First-principles data

We ran r2SCAN on SrCu9Si2 [I41/amd] and found that its mean Bader atomic volume of strontium is 16.8 Å³, its mean Bader atomic volume of copper is 13.2 Å³ and its mean Bader atomic volume of silicon is 14.1 Å³.